First-principles data

## ordered Ta$_{1.5}$Nb$_{0.5}$O$_{5}$ (Pm, monoclinic), under +4.5% shear between [100] and [001]
PBE results
average nearest-neighbor distance: 1.901 Å
min. O–1NN distance: 1.799 Å
distance from oxygen to the furthest atom in its first coordination sphere: 2.240 Å

## Si (Ia-3)
PBE results
remark: doubtful
wavenumber of the lowest-lying optical phonon at the Brillouin zone centre (negative if imaginary): 156.1 1/cm

## anti-NiAs-type NNb, biaxially strained by +2% in the (0001) plane
PET-OMat-S (machine-learned potential) results
wavenumber of the lowest-lying optical phonon at the Brillouin zone centre (negative if imaginary): 163.9 1/cm

## Ta2CSi (R-3m)
r2SCAN+rVV10 results
N(E) within ~0.2 eV of E$_{F}$: 0.640 states/eV per atom
avg. Fermi velocity v$_{F}$: 5.280 10⁵ m/s

## RhCo2Ni (Pmm2), -2.4% uniaxial strain along [010]
PBEsol results
N(E) within ~0.2 eV of E$_{F}$: 1.027 states/eV per atom
near-E$_{F}$ spin polarization: -34.98 %
largest local magnetic moment (spin contribution): 1.859 μ_B

## TiSiC2 (P3m1)
GW (G0W0@PBE) results
calculated E$_{gap}$: 1.6 eV

## CrHf$_{2}$N$_{5}$Nb$_{2}$ (R3m, rhombohedral), biaxially strained by -4.5% in the (0001) plane
PBEsol results
a-axis lattice constant: 2.971 Å
cell parameter along the c axis: 38.97 Å
density: 11.12 g/cm^3
average nearest-neighbor distance: 2.134 Å
min. Hf–1NN distance: 2.169 Å
distance from hafnium to the furthest atom in its first coordination sphere: 2.178 Å

## CoCdSb₂S₂ (Pm, no. 6), -3% biaxial strain in (001), no Poisson relaxation
LDA results
N(E) within ~0.2 eV of E$_{F}$: 0.251 states/eV per atom
mean biaxial stress (tension positive): -6.896 GPa

## HfO$_{4}$Sn (C2/m, monoclinic)
PBE results
density: 7.000 g/cm^3
average nearest-neighbor distance: 2.071 Å
a-axis lattice constant: 11.32 Å
unit cell dimension b: 4.037 Å
cell parameter along the c axis: 8.036 Å
conventional unit-cell parameter β: 111.1 deg

## NbO$_{4}$Y (P$\bar{4}$m2, tetragonal), under 12 GPa pressure
PBE results
hole eff. mass (directional harmonic avg.): 1.322 m0

## CdRh$_{2}$Sn (Fm$\bar{3}$m, cubic)
vdW-DF2 results
volume per atom: 19 Å³/atom

## CuS (F$\bar{4}$3m, cubic)
PBEsol results
N(E) within ~0.2 eV of E$_{F}$: 0.790 states/eV per atom
avg. Fermi velocity v$_{F}$: 5.079 10⁵ m/s